DFT results

* OH-terminated α-cristobalite SiO₂(101) with 4.9 OH nm⁻² as single silanols, reaction O-SiMe(NMe2)2* + NH3 → O-SiMe(NH2)(NMe2)* + HNMe2 (co-reactant's ligand exchange; following O-H* + SiMe(NMe2)3 → O-SiMe(NMe2)2* + HNMe2; the grafted Si is bonded to one O of the surface), cell area 1.63 nm²: r2SCAN+rVV10 Si-N distance at the transition state (a bond that the reaction forms) 1.93 Å, H-O distance at the transition state (a bond that the reaction forms) 1.57 Å, H-N distance at the transition state (a bond that the reaction forms) 1.04 Å, N-H distance at the transition state (a bond that the reaction breaks) 1.08 Å, O-H distance at the transition state (a bond that the reaction breaks) 1.70 Å, Si-N distance at the transition state (a bond that the reaction breaks) 2.29 Å